First-principles data

tetragonal Ti₁₁PbAu₄ in No. 141, far pair by DFT (r2SCAN) -> d_min(Pb–Pb) 5.738 Å
monoclinic Ga₉Al₁₆Pb₂P₁₈As₉ in No. 8, far pair by DFT (PBEsol) -> d_min(Pb–Pb) 6.803 Å
monoclinic Ca₁₀PbSb₅ in No. 12, close pair by DFT (r2SCAN) -> d_min(Pb–Pb) 4.167 Å